Simulation summary

| Formula | Space group | Case | Theory | Remark | Log10 of the solubility in P atoms per host atom (100 °C) | Log10 of the solubility in P atoms per host atom (400 °C) | Log10 of the solubility in P atoms per host atom (800 °C) |
|---|---|---|---|---|---|---|---|
| RuO2 | P42/mnm | interstitial P, under 1 bar each of PH3 and H2, if no compound forms | r²SCAN+rVV10 on rescaled r²SCAN geometries | not checked against measurements; run without spin, though r2SCAN would give the crystal moments; beyond the dilute limit, so only a formal value | 3.8 | 2.2 | 1.5 |